DFT results

compound	symmetry	system	functional	remark	result
Hg2SnSiBi4	I-4	-	PBEsol	-	formation energy 0.20 eV per atom
HfNb3CN3	P3m1	in the HfZr3CN3 lattice	r2SCAN	-	phonon contribution to the basal-plane electrical resistivity at 300 K 77.81 μΩ cm; phonon contribution to the c-axis resistivity at 300 K 47.84 μΩ cm; dimensionless electron–phonon coupling λ_el-ph 0.631; electronic MFP λ_e (T = 300 K) 3.257 nm
TaRuCoAl	P4mm	-	r2SCAN	doubtful	Drude plasma frequency for light polarized along c 1.759 eV; ρ_0λ along c 62.65 10⁻¹⁶ Ω m²
Hg4S2SeTe	R3m	-	PET-MAD-S 1.6 (machine-learned potential)	-	mean atomic volume 29.2 Å3/atom